crystal, space group, system, functional, remark, energy referenced to the solution from a ferromagnetic initial guess [meV per Mn atom]
CsRbMnCl4, I4mm, spins alternating (001) planes, r2SCAN, doubtful: it includes the strain energy of another functional's geometry, -1.60